HSE gives a neutral Sc vacancy in Sc2ZrPd (space group P4/mmm) (32-atom cell) an electronic density of states near the Fermi level (within about 0.4 eV) of 0.746 states/eV per atom.
r2SCAN+SOC gives the (010) surface of TaRuSi (space group P21/m) (7.4 Å film) an electronic density of states near the Fermi level (within about 0.2 eV) of 0.624 states/eV per atom.